KTlO₂ in R3̄m, #166, sulfur-on-oxygen substitution, 1-in-26 replacement by MACE-MPA-0 (machine-learned potential) => substitution energy 1.78 eV